First-principles data

Formula & System & Method & Remark & Result \\
\hline
a-SiO2 (4.1 F/nm²) & Cl atom (bonded to Si of the surface) of reacted BCl3 (split into BCl2 (on O) and Cl (on Si)), areal coverage of 0.69 per square nanometer & r2SCAN ΔSCF on r2SCAN+rVV10 geometries & its lab check passed, but had no case like this; one small patch, and a learned potential made the glass; the surface is metastable, as it has a lower form; other products may be lower & core-level Cl 2p3/2 binding energy (from the vacuum level of the adsorbate-free surface, calibrated to one measured line) 206.05 eV \\
amorphous Al2O3 surface at a coverage of 7.2 OH per nm² & Cl atom (bonded to B; accepting an H bond from O; one of 3 alike) of intact adsorbed BCl3, areal coverage of 0.90 per square nanometer & r2SCAN ΔSCF on r2SCAN+rVV10 geometries & its lab check passed, but had no case like this; one small patch, and a learned potential made the glass; the surface is metastable, as it has a lower form; a bond of the surface opens & core-level Cl 2p3/2 binding energy (from the vacuum level of the adsorbate-free surface, calibrated to one measured line) 204.19 eV \\
F-terminated monoclinic HfO2(001) (7.6 bridging F/nm²) & Cl atom (bonded to Hf, and to Hf of the surface; one of 2 alike) of intact adsorbed HfCl4, areal coverage of 0.95 per square nanometer & r2SCAN ΔSCF on r2SCAN+rVV10 geometries & its lab check passed, but had no case like this; one of several forms of this termination; the surface is metastable, as it has a lower form & core-level Cl 2p3/2 binding energy (from the vacuum level of the adsorbate-free surface, calibrated to one measured line) 204.74 eV \\
clean (110) surface of RuAl & Cl atom (bonded to Mo, and to Ru of the surface) of intact adsorbed MoO2Cl2, areal coverage of 1.00 per square nanometer & PBEsol ΔSCF on r2SCAN+rVV10 geometries & its lab check passed, but had no case like this; partly dissociated, with a bond stretched by over 18%; at best metastable, as a reacted form is lower & core-level Cl 2p3/2 binding energy (from the Fermi level, calibrated to one measured line) 199.00 eV \\
bare Ir(111) & Cl atom (bonded to 3 Ir of the surface; one of 2 alike) of the adsorbed product of the step SiH2Cl* → SiH2* + Cl* (earlier: SiH2Cl2 dissociates at its bond to Cl), coverage 0.98 per nm² & PBEsol ΔSCF on r2SCAN+rVV10 geometries & its lab check passed, but had no case like this; one H had left the Si atom beforehand, which the equation doesn't show; the product may have lower forms & core-level Cl 2p3/2 binding energy (from the Fermi level, calibrated to one measured line) 198.78 eV \\
Ru(0001)-(2×2) with 0.25 ML of O in hcp sites & Cl atom (bonded to Ti, and to 3 Ru of the surface) of intact adsorbed TiCl4, areal coverage of 0.99 per square nanometer & RPBE ΔSCF on r2SCAN+rVV10 geometries & its lab check passed, but had no case like this; partly dissociated, with a bond stretched by over 18%; at best metastable, as a reacted form is lower; a bond of the surface opens & core-level Cl 2p3/2 binding energy (from the Fermi level, calibrated to one measured line) 198.90 eV \\
Mo(110) slab with a p(2×1) array of O adatoms in threefold-coordinated hollows (½ monolayer) & Cl atom (bonded to 3 Mo of the surface) of the adsorbed product of the step TiCl4 → TiCl3* + Cl*, areal coverage of 0.89 per square nanometer & RPBE ΔSCF on r2SCAN+rVV10 geometries & its lab check passed, but had no case like this; the product may have lower forms & core-level Cl 2p3/2 binding energy (from the Fermi level, calibrated to one measured line) 198.88 eV \\